Calculated properties

Task: estimate the r2SCAN+rVV10 result for TaSbSe4 (C2/m).
Answer: incompressibility 33 GPa

Q: What does r2SCAN meta-GGA give for Sr2Ni3Sb4 (P-4m2)?
A: The density ρ is 6.68 g/cm³.